Compound & System & Functional & Remark & Result \\
\hline
outward N diffusion at Mo(110) & least tightly bound of 6 adsorbed N per cell (10.7 per nm²), returning to its most stable surface site from its most stable site up to 2.15 Å below, with the others kept on the surface & BEEF-vdW on rescaled rev-vdW-DF2 geometries & not checked against measurements; the saddle leads to a state with another adatom moved & E$_a$ (overall, without ZPE) 1.65 eV \\
MoI* → Mo* + I* on hexagonal MoSi$_2$(10$\bar{1}$1) (Si-terminated) & - & rev-vdW-DF2 & this method puts whole depositions too far uphill; the surface itself rearranges & reaction energy with each species adsorbed separately 0.63 eV \\
amorphous phase of In-Ga-Zn-O with 3:1:2 cation stoichiometry & O atom (bonded to 3 In and 1 Zn at 1.92 to 2.25 Å), pristine, quenched model 6 & r2SCAN with semicore states & such values missed their lab check; a learned potential made the glass & C_Q(¹⁷O) -1.96 MHz \\
interstitial H2O (molecular or as 2 OH) in a-In-Ga-Zn-O with In:Ga:Zn = 3:2:1 & at a site beside a void where it rests at charge 0 as two hydroxyls, with O bonded to In at 2.11 Å, In at 2.14 Å, and O bonded to Zn at 1.99 Å, In at 2.06 Å & DFT-r2SCAN & a learned potential made the glass; not checked against measurements, and a related check on crystals missed; one site in one model & reaction energy for dissociation of the molecule into two hydroxyls -0.49 eV \\